Task: estimate the r2SCAN+rVV10 result for a 6-atom Nb cluster on Ir(111) (unreacted with the surface) (remark: this method missed its lab check; the program warned about an electronic state).
Answer: ΔE(upright or heaped − flat-lying) 1.42 eV

Q: What does RPBE give for the RuO$_2$(110)-supported Bi_5 cluster (bare support) (unreacted with the surface) (remark: the same calculation in r2SCAN+rVV10 missed its lab check; the slab's magnetism may be an artefact)?
A: The ΔE(upright or heaped − flat-lying) is 0.18 eV.

Q: What does RPBE give for a 5-atom Bi cluster on Ru(0001), with a full layer of H in fcc hollows (unreacted with the surface) (remark: the same calculation in r2SCAN+rVV10 missed its lab check; a larger cell may hold a lower, longer shape)?
A: The ΔE(upright or heaped − flat-lying) is 0.28 eV.

Task: estimate the GGA-PBEsol result for Fe_3 supported on non-terminated Si(100) with a p(2×2) buckled-dimer structure (unreacted with the surface) (remark: the same calculation in r2SCAN+rVV10 missed its lab check; may include a change of the surface itself; an atom lies within the surface; the two forms lie at unlike depths, so it's no preference of shape; rests on an intact structure that is metastable against reacting with the surface; the flat form isn't level).
Answer: ΔE(upright or heaped − flat-lying) 0.69 eV

Task: estimate the GGA-PBEsol result for the RuAl(110)-supported In_3 cluster (bare support) (unreacted with the surface) (remark: the same calculation in r2SCAN+rVV10 missed its lab check).
Answer: ΔE(upright or heaped − flat-lying) 1.36 eV

Q: What does rev-vdW-DF2 give for a supported Zn_5 cluster on a single layer of MoS$_2$ (unreacted with the surface) (remark: the same calculation in r2SCAN+rVV10 missed its lab check; a larger cell may hold a lower, longer shape)?
A: The ΔE(upright or heaped − flat-lying) is 0.12 eV.

Q: What does r2SCAN+rVV10 give for 5-atom Mg cluster on the Pt(111) surface (unreacted with the surface) (remark: this method missed its lab check; the program warned about an electronic state)?
A: The ΔE(upright or heaped − flat-lying) is 1.72 eV.

Task: estimate the RPBE result for 4-atom Sn cluster on the Rh(111) surface (unreacted with the surface) (remark: the same calculation in r2SCAN+rVV10 missed its lab check; the program warned about an electronic state).
Answer: ΔE(upright or heaped − flat-lying) 1.62 eV

Task: estimate the HSE06+D3(BJ)//r2SCAN+rVV10 result for a supported Nb_4 cluster on a single layer of WS$_2$ (unreacted with the surface) (remark: the same calculation in r2SCAN+rVV10 missed its lab check).
Answer: ΔE(upright or heaped − flat-lying) -0.91 eV

Task: estimate the RPBE result for the TiN(100)-supported Mg_6 cluster (bare support) (unreacted with the surface) (remark: the same calculation in r2SCAN+rVV10 missed its lab check; a larger cell may hold a lower, longer shape).
Answer: ΔE(upright or heaped − flat-lying) 0.16 eV

Q: What does r2SCAN+rVV10 give for a 6-atom Fe cluster on hydroxylated monoclinic HfO2(-111), with 2.3 terminal OH and 2.3 bridging OH per nm² (unreacted with the surface) (remark: this method missed its lab check; rests on an intact structure that is metastable against reacting with the surface; the flat form isn't level)?
A: The ΔE(upright or heaped − flat-lying) is -1.41 eV.

Task: estimate the GGA-PBEsol result for a supported Co_3 cluster on bare m-ZrO$_2$($\bar{1}$11) (unreacted with the surface) (remark: the same calculation in r2SCAN+rVV10 missed its lab check).
Answer: ΔE(upright or heaped − flat-lying) 0.31 eV

Q: What does rev-vdW-DF2 give for Nb_5/SiO$_2$(101) (α-cristobalite, 2.4 OSiMe3 nm⁻², 2.4 OH nm⁻²) (unreacted with the surface) (remark: the same calculation in r2SCAN+rVV10 missed its lab check; may include a change of the surface itself; an atom lies within the surface; the two forms lie at unlike depths, so it's no preference of shape; rests on an intact structure that is metastable against reacting with the surface; the flat form isn't level)?
A: The ΔE(upright or heaped − flat-lying) is -2.12 eV.

Task: estimate the r2SCAN+rVV10 result for Sn_6 on clean β-Si$_3$N$_4$(0001) (unreacted with the surface) (remark: this method missed its lab check; the surface is metastable, as it has a lower form).
Answer: ΔE(upright or heaped − flat-lying) 1.70 eV

Task: estimate the GGA-PBEsol result for the InP(110)-supported Sb_5 cluster (bare support) (unreacted with the surface) (remark: the same calculation in r2SCAN+rVV10 missed its lab check; the flat form isn't level).
Answer: ΔE(upright or heaped − flat-lying) -0.05 eV

Task: estimate the r2SCAN+rVV10 result for a 5-atom Zn cluster on monolayer 1T-PtSe2 (unreacted with the surface) (remark: this method missed its lab check; the flat form isn't level).
Answer: ΔE(upright or heaped − flat-lying) 0.17 eV